Computed values

[r2SCAN + spin-orbit coupling] As2BaCa2O8 [R-3, rhombohedral], electrons as charge carriers: maximum power factor divided by relaxation time at 300 K = 2.8 ×10¹⁰ W/(m K² s), maximum power factor divided by relaxation time at 600 K = 7.6 ×10¹⁰ W/(m K² s), maximum power factor divided by relaxation time at 900 K = 13 ×10¹⁰ W/(m K² s)
[r²SCAN] Na2Cd(PO4)F [Pnma]: strongest infrared line wavenumber = 1036 cm-1, intensity of the strongest IR band = 992 km/mol, summed IR intensity ΣI_IR = 3982 km/mol, highest longitudinal-optic (LO) polar mode frequency = 1126 cm-1
[r²SCAN] FeMo3S4 [P-1, triclinic], at 600 kelvin: lattice thermal conductivity along the a axis within a single 100 nm grain = 0.73 W/m·K, κ_L ∥ b (within one 100 nm grain) = 0.86 W/m·K, lattice thermal conductivity along the c axis within a single 100 nm grain = 0.81 W/m·K
[r2SCAN + spin-orbit coupling] BiCdClO2 [P2_1/m, monoclinic], p-type carriers: thermopower at 300 K for a doping level of 1e+18 cm⁻³ = 661 μV/K, thermopower at 300 K for a doping level of 1e+19 cm⁻³ = 464 μV/K, thermopower at 300 K for a doping level of 1e+20 cm⁻³ = 272 μV/K, thermopower at 300 K for a doping level of 1e+21 cm⁻³ = 116 μV/K
[r2SCAN+U] CoF6Ge [R-3, rhombohedral], at 300 kelvin: phonon frequency below which 50% of the heat is carried for a grain size of 100 nm = 72 cm-1, phonon frequency below which 90% of the heat is carried for a grain size of 100 nm = 194 cm-1
[r2SCAN+U and HSE06] LaMoO4 [I4_1/a, tetragonal]: highest longitudinal-optic (LO) polar mode frequency = 830 cm-1
[HSE06 + spin-orbit coupling] ZnGa2Te4 (zinc gallium telluride) [P-42m, tetragonal], p-type carriers: thermopower at 600 K for a doping level of 1e+18 cm⁻³ = 580 μV/K, thermopower at 600 K for a doping level of 1e+19 cm⁻³ = 384 μV/K, thermopower at 600 K for a doping level of 1e+20 cm⁻³ = 201 μV/K, thermopower at 600 K for a doping level of 1e+21 cm⁻³ = 75 μV/K
[r2SCAN+rVV10] GdKS2 [R-3m, rhombohedral], at 300 kelvin: phonon frequency below which 50% of the heat is carried = 64 cm-1, phonon frequency below which 90% of the heat is carried = 124 cm-1
[r²SCAN] Be4O7Te [F-43m, cubic]: rms vibrational amplitude of beryllium along a single axis at T = 298 K = 0.067 Å, rms vibrational amplitude of tellurium along a single axis at T = 298 K = 0.045 Å, rms vibrational amplitude of oxygen along a single axis at T = 298 K = 0.066 Å
[r2SCAN + spin-orbit coupling] Ag2HgS3SiTe [Cm, monoclinic], electrons as charge carriers (remark: The undoped crystal's own electrons and holes change the coefficient by 10 μV/K or more up to 10¹⁸ per cm³ at 600 K and up to 10¹⁹ at 900 K, and the second set's often at heavier doping and lower temperature too. Those values hang on the gap, and on giving electrons and holes the same relaxation time. r2SCAN usually makes a gap too narrow. HSE06 gives these bands a gap of 1.09 eV): thermopower at 600 K for a doping level of 1e+18 cm⁻³ = -379 μV/K, thermopower at 600 K for a doping level of 1e+19 cm⁻³ = -203 μV/K, thermopower at 600 K for a doping level of 1e+20 cm⁻³ = -94 μV/K
[r2SCAN + spin-orbit coupling] Bi4GeS7 [Cm, monoclinic], p-type carriers (remark: The undoped crystal's own electrons and holes change the coefficient by 10 μV/K or more up to 10¹⁹ per cm³ at 600 K and up to 10²⁰ at 900 K, and the second set's often at heavier doping and lower temperature too. Those values, of which some even have their sign reversed, hang on the gap, and on giving electrons and holes the same relaxation time. r2SCAN usually makes a gap too narrow. HSE06 gives these bands a gap of 0.56 eV): thermopower at 900 K for a doping level of 1e+18 cm⁻³ = -121 μV/K, thermopower at 900 K for a doping level of 1e+19 cm⁻³ = -58 μV/K, thermopower at 900 K for a doping level of 1e+20 cm⁻³ = 256 μV/K, thermopower at 900 K for a doping level of 1e+21 cm⁻³ = 122 μV/K
[r2SCAN + spin-orbit coupling] Pt5AlP [P4/mmm], electrons (remark: The undoped crystal's own electrons and holes change the coefficient by 10 μV/K or more up to 10²¹ per cm³ at 300 K, up to 10²¹ at 600 K and up to 10²¹ at 900 K, and the second set's often at heavier doping and lower temperature too. Those values hang on the overlap, and on giving electrons and holes the same relaxation time. r2SCAN can close a real gap. HSE06 gives these bands no gap): maximum power factor divided by relaxation time at 300 K = 0.75 ×10¹⁰ W/(m K² s), maximum power factor divided by relaxation time at 600 K = 2.4 ×10¹⁰ W/(m K² s), maximum power factor divided by relaxation time at 900 K = 4.7 ×10¹⁰ W/(m K² s)
[r2SCAN + spin-orbit coupling] TaSe3 (tantalum triselenide) [P2_1/m, monoclinic], electrons as charge carriers (remark: The undoped crystal's own electrons and holes change the coefficient by 10 μV/K or more up to 10²⁰ per cm³ at 300 K, up to 10²⁰ at 600 K and up to 10²¹ at 900 K, and the second set's often at heavier doping and lower temperature too. Those values, of which some even have their sign reversed, hang on the overlap, and on giving electrons and holes the same relaxation time. r2SCAN can close a real gap. HSE06 gives these bands no gap): thermopower at 300 K for a doping level of 1e+18 cm⁻³ = 31 μV/K, thermopower at 300 K for a doping level of 1e+19 cm⁻³ = 29 μV/K, thermopower at 300 K for a doping level of 1e+20 cm⁻³ = 14 μV/K, thermopower at 300 K for a doping level of 1e+21 cm⁻³ = -10 μV/K
[r²SCAN] Er2Si2O7 [C2/m], at 300 K: phonon frequency below which 50% of the heat is carried for a grain size of 100 nm = 82 cm-1, phonon frequency below which 90% of the heat is carried for a grain size of 100 nm = 330 cm-1
[r2SCAN + spin-orbit coupling] Cd3ZnSe4 [P-43m], holes: maximum power factor divided by relaxation time at 300 K = 7.1 ×10¹⁰ W/(m K² s), maximum power factor divided by relaxation time at 600 K = 27 ×10¹⁰ W/(m K² s), maximum power factor divided by relaxation time at 900 K = 54 ×10¹⁰ W/(m K² s)
[r²SCAN] HoPtAs [P63/mmc]: unscreened plasma energy ħω_pl = 3.1 eV, v_F,rms = 0.59 ×10⁶ m/s, DOS at E_F summed over both spin channels = 0.21 per eV per atom, Eliashberg coupling constant λ = 0.34, transport electron-phonon coupling constant = 0.37, energy below which phonons contribute 50% of the transport coupling constant λ_tr = 9.7 meV
[r²SCAN] Bi5Gd3O12 [I-43m, cubic]: calculated E_g = 3.17 eV
[r2SCAN+rVV10] BiSb3Te6 [R3m, rhombohedral] (remark: without LO-TO splitting): highest-frequency Γ mode without LO–TO splitting = 171 cm-1
[r²SCAN] CuP2 (copper diphosphide) [P2_1/c, monoclinic]: strongest infrared line wavenumber = 444 cm-1, intensity of the strongest IR band = 28.1 km/mol, summed IR intensity ΣI_IR = 87.5 km/mol, highest longitudinal-optic (LO) polar mode frequency = 469 cm-1
[r²SCAN] Ba2Nb2O7 [Cmc2_1, orthorhombic] (remark: signs depend on the cell's orientation): second harmonic generation (SHG) coefficient d33 = 6.57 pm/V, second harmonic generation (SHG) coefficient d31 = 4.62 pm/V, second harmonic generation (SHG) coefficient d32 = -1.15 pm/V
[r2SCAN+rVV10] Ag2SiSnTe4 [Fmm2, orthorhombic], at 300 kelvin: median speed of heat-carrying phonons along the highest-κ direction = 1.0 km/s, median relaxation time τ of the heat carriers in the direction of maximum thermal conductivity = 3.4 ps
[r2SCAN+U] NiO4PtZn [Imma, orthorhombic], at 600 kelvin: lattice thermal conductivity along the a axis within a single 100 nm grain = 6.2 W/m·K, κ_L ∥ b (within one 100 nm grain) = 11 W/m·K, lattice thermal conductivity along the c axis within a single 100 nm grain = 6.4 W/m·K
[r²SCAN] clinoenstatite (MgSiO3) [P21/c], at 300 K: κ_ph = 8.8 W/m·K, isotopically pure lattice thermal conductivity = 8.9 W/m·K, lattice thermal conductivity at a grain size of 100 nm = 6.0 W/m·K, lattice thermal diffusivity α_L = 3.4 mm²/s, constant-volume volumetric heat capacity ρc_v = 2.57 MJ/(m³ K), heat-capacity-weighted anharmonic linewidth-to-frequency ratio in percent = 1.1; vs lab value: MgSiO3 (enstatite, Pbca): thermal conductivity 4.34 W/(m K) (293 K)
[r²SCAN] BaGd2PtO5 [P4/mbm]: rms vibrational amplitude of barium along a single axis at T = 298 K = 0.087 Å, rms vibrational amplitude of gadolinium along a single axis at T = 298 K = 0.067 Å, rms vibrational amplitude of platinum along a single axis at T = 298 K = 0.058 Å, rms vibrational amplitude of oxygen along a single axis at T = 298 K = 0.092 Å